Simulation summary

According to WC, Al5Rh (P-3m1) has a mean density of states in a window of roughly ±0.2 eV centred on EF of 0.455 states/eV per atom. At the DFT-r2SCAN level, IrMn4Ta5 (P4/mmm) (ε_[110] = +1.2%, uniaxial) (remark: doubtful: the average over energy may be far from the value at the Fermi level itself, and can even change the other way) shows a mean density of states in a window of roughly ±0.2 eV centred on EF of 0.579 states/eV per atom. At the DFT-r2SCAN level, Au6CeSi2 (P4/mmm) (remark: doubtful) shows a mean density of states in a window of roughly ±0.2 eV centred on EF of 1.040 states/eV per atom. According to DFT-PBEsol, PtCu3 (Pm-3m) (-2% biaxial strain in the (110) plane) has a mean density of states in a window of roughly ±0.2 eV centred on EF of 0.465 states/eV per atom, a strain energy per atom of 9.437 meV per atom and a mean in-plane stress (negative in compression) of -6.357 GPa. According to OFR2, Ge5Si4C (Imm2) has a mean density of states in a window of roughly ±0.2 eV centred on EF of 0.085 states/eV per atom. According to DFT-PBEsol, AlIn2Sb3 (I4/mmm) (ε_[110] = -3%, uniaxial) has a mean density of states in a window of roughly ±0.2 eV centred on EF of 0.540 states/eV per atom, a strain energy per atom of 9.836 meV per atom and a longitudinal stress in uniaxial tension (+) or compression (−) of -4.165 GPa. At the BEEF-vdW level, TiMo3 (Immm) shows a mean density of states in a window of roughly ±0.2 eV centred on EF of 0.709 states/eV per atom. At the WC level, Sn3Ag4Ba2P (P-4m2) (sheared by +4.5% between the [110] and [001] axes) shows a mean density of states in a window of roughly ±0.2 eV centred on EF of 0.442 states/eV per atom. According to DFT-HSE06, CaCu3Te4 (P-43m) has a mean density of states in a window of roughly ±0.2 eV centred on EF of 0.594 states/eV per atom. According to vdW-DF3-opt1, RuCrTe (Cmcm) (at 4 GPa) has a mean density of states in a window of roughly ±0.2 eV centred on EF of 1.065 states/eV per atom. At the mBEEF level, Pd2ZrMg (Cmmm) ((100) plane strained biaxially by +3%) shows a mean density of states in a window of roughly ±0.2 eV centred on EF of 0.659 states/eV per atom. At the DFT-PBEsol level, BaPd2Sb2 (C2/m) (at 3 GPa) shows a mean density of states in a window of roughly ±0.2 eV centred on EF of 0.430 states/eV per atom.